SrMgSi2 [Pnma] by r²SCAN → vibrational free energy (50 K) 39 meV/atom, vibrational free energy (100 K) 36 meV/atom, vibrational free energy (200 K) 21 meV/atom, vibrational free energy (298 K) -4 meV/atom, vibrational free energy (600 K) -122 meV/atom, vibrational free energy (1000 K) -337 meV/atom
RbSb2 [C2/m] by r2SCAN+rVV10 → vibrational free energy (50 K) 14 meV/atom, vibrational free energy (100 K) 4 meV/atom, vibrational free energy (200 K) -32 meV/atom, vibrational free energy (298 K) -79 meV/atom, vibrational free energy (600 K) -268 meV/atom, vibrational free energy (1000 K) -580 meV/atom
BaZn2Si2 [I4/mmm] by r²SCAN → vibrational free energy (50 K) 31 meV/atom, vibrational free energy (100 K) 27 meV/atom, vibrational free energy (200 K) 7 meV/atom, vibrational free energy (298 K) -23 meV/atom, vibrational free energy (600 K) -158 meV/atom, vibrational free energy (1000 K) -398 meV/atom
SrRuO4 [I41/amd] by r²SCAN → vibrational free energy (50 K) 59 meV/atom, vibrational free energy (100 K) 56 meV/atom, vibrational free energy (200 K) 41 meV/atom, vibrational free energy (298 K) 18 meV/atom, vibrational free energy (600 K) -90 meV/atom, vibrational free energy (1000 K) -289 meV/atom
Zn3Al2Se6 [R3] by r²SCAN → vibrational free energy (50 K) 33 meV/atom, vibrational free energy (100 K) 28 meV/atom, vibrational free energy (200 K) 8 meV/atom, vibrational free energy (298 K) -22 meV/atom, vibrational free energy (600 K) -157 meV/atom, vibrational free energy (1000 K) -396 meV/atom
BaV10O15 [Cmce] by r2SCAN+U → vibrational free energy (50 K) 69 meV/atom, vibrational free energy (100 K) 69 meV/atom, vibrational free energy (200 K) 62 meV/atom, vibrational free energy (298 K) 48 meV/atom, vibrational free energy (600 K) -29 meV/atom, vibrational free energy (1000 K) -186 meV/atom
Cu3VSeS3 [R3m] by r²SCAN → vibrational free energy (50 K) 41 meV/atom, vibrational free energy (100 K) 37 meV/atom, vibrational free energy (200 K) 22 meV/atom, vibrational free energy (298 K) -4 meV/atom, vibrational free energy (600 K) -123 meV/atom, vibrational free energy (1000 K) -340 meV/atom
La3Al5S12 [Ia-3d] by r²SCAN → vibrational free energy (50 K) 44 meV/atom, vibrational free energy (100 K) 42 meV/atom, vibrational free energy (200 K) 29 meV/atom, vibrational free energy (298 K) 6 meV/atom, vibrational free energy (600 K) -104 meV/atom, vibrational free energy (1000 K) -309 meV/atom
CdSnSbP [I212121] by r2SCAN+rVV10 → vibrational free energy (50 K) 27 meV/atom, vibrational free energy (100 K) 21 meV/atom, vibrational free energy (200 K) -4 meV/atom, vibrational free energy (298 K) -39 meV/atom, vibrational free energy (600 K) -190 meV/atom, vibrational free energy (1000 K) -451 meV/atom
CaZn2Al2 [I4/mmm] by r²SCAN → vibrational free energy (50 K) 34 meV/atom, vibrational free energy (100 K) 31 meV/atom, vibrational free energy (200 K) 14 meV/atom, vibrational free energy (298 K) -13 meV/atom, vibrational free energy (600 K) -139 meV/atom, vibrational free energy (1000 K) -365 meV/atom
BaZrN2 [P4/nmm] by r²SCAN → vibrational free energy (50 K) 53 meV/atom, vibrational free energy (100 K) 50 meV/atom, vibrational free energy (200 K) 36 meV/atom, vibrational free energy (298 K) 14 meV/atom, vibrational free energy (600 K) -94 meV/atom, vibrational free energy (1000 K) -293 meV/atom
ordered Mg0.5Hg0.5Se [P-4m2] by r2SCAN+rVV10 → vibrational free energy (50 K) 25 meV/atom, vibrational free energy (100 K) 18 meV/atom, vibrational free energy (200 K) -9 meV/atom, vibrational free energy (298 K) -47 meV/atom, vibrational free energy (600 K) -206 meV/atom, vibrational free energy (1000 K) -477 meV/atom
DyMgSn [I4/mmm] by r²SCAN → vibrational free energy (50 K) 25 meV/atom, vibrational free energy (100 K) 20 meV/atom, vibrational free energy (200 K) -2 meV/atom, vibrational free energy (298 K) -36 meV/atom, vibrational free energy (600 K) -184 meV/atom, vibrational free energy (1000 K) -440 meV/atom
Sr3Rh2O6 [R-3c] by r²SCAN → vibrational free energy (50 K) 55 meV/atom, vibrational free energy (100 K) 53 meV/atom, vibrational free energy (200 K) 42 meV/atom, vibrational free energy (298 K) 23 meV/atom, vibrational free energy (600 K) -75 meV/atom, vibrational free energy (1000 K) -262 meV/atom
Y2SeS2 [Immm] by r2SCAN+rVV10 → vibrational free energy (50 K) 33 meV/atom, vibrational free energy (100 K) 29 meV/atom, vibrational free energy (200 K) 11 meV/atom, vibrational free energy (298 K) -18 meV/atom, vibrational free energy (600 K) -150 meV/atom, vibrational free energy (1000 K) -383 meV/atom
Sr3WO6 [R-3] by r²SCAN → vibrational free energy (50 K) 57 meV/atom, vibrational free energy (100 K) 55 meV/atom, vibrational free energy (200 K) 44 meV/atom, vibrational free energy (298 K) 24 meV/atom, vibrational free energy (600 K) -74 meV/atom, vibrational free energy (1000 K) -260 meV/atom
SrCa2Bi2 [P-3m1] by r2SCAN+rVV10 → vibrational free energy (50 K) 19 meV/atom, vibrational free energy (100 K) 11 meV/atom, vibrational free energy (200 K) -18 meV/atom, vibrational free energy (298 K) -59 meV/atom, vibrational free energy (600 K) -229 meV/atom, vibrational free energy (1000 K) -514 meV/atom
Mg2VO3 [P-3m1] by r2SCAN+U → vibrational free energy (50 K) 71 meV/atom, vibrational free energy (100 K) 71 meV/atom, vibrational free energy (200 K) 66 meV/atom, vibrational free energy (298 K) 55 meV/atom, vibrational free energy (600 K) -16 meV/atom, vibrational free energy (1000 K) -165 meV/atom
C6H10EuN3O11P2 [C2/c] by r2SCAN+rVV10 → vibrational free energy (50 K) 176 meV/atom, vibrational free energy (100 K) 175 meV/atom, vibrational free energy (200 K) 169 meV/atom, vibrational free energy (298 K) 158 meV/atom, vibrational free energy (600 K) 103 meV/atom, vibrational free energy (1000 K) -11 meV/atom
Ni3Ti-type HfPd3 by r²SCAN → vibrational free energy (50 K) 25 meV/atom, vibrational free energy (100 K) 21 meV/atom, vibrational free energy (200 K) 0.0 meV/atom, vibrational free energy (298 K) -33 meV/atom, vibrational free energy (600 K) -177 meV/atom, vibrational free energy (1000 K) -428 meV/atom
CaGeS2 [Pmc21] by r²SCAN → vibrational free energy (50 K) 34 meV/atom, vibrational free energy (100 K) 31 meV/atom, vibrational free energy (200 K) 14 meV/atom, vibrational free energy (298 K) -14 meV/atom, vibrational free energy (600 K) -141 meV/atom, vibrational free energy (1000 K) -369 meV/atom
Ba2ZnAs2 [Cmc21] by r2SCAN+rVV10 → vibrational free energy (50 K) 20 meV/atom, vibrational free energy (100 K) 13 meV/atom, vibrational free energy (200 K) -14 meV/atom, vibrational free energy (298 K) -53 meV/atom, vibrational free energy (600 K) -218 meV/atom, vibrational free energy (1000 K) -495 meV/atom
La2ZnPtO6 [R-3] by r²SCAN → vibrational free energy (50 K) 55 meV/atom, vibrational free energy (100 K) 52 meV/atom, vibrational free energy (200 K) 40 meV/atom, vibrational free energy (298 K) 18 meV/atom, vibrational free energy (600 K) -85 meV/atom, vibrational free energy (1000 K) -278 meV/atom
Cu2InAlSe4 [I-42m] by r²SCAN → vibrational free energy (50 K) 29 meV/atom, vibrational free energy (100 K) 24 meV/atom, vibrational free energy (200 K) 2 meV/atom, vibrational free energy (298 K) -31 meV/atom, vibrational free energy (600 K) -174 meV/atom, vibrational free energy (1000 K) -423 meV/atom